At the r2SCAN+U level, CaMnF4 [I4/mcm] shows a volume of 12.7 Å³/atom.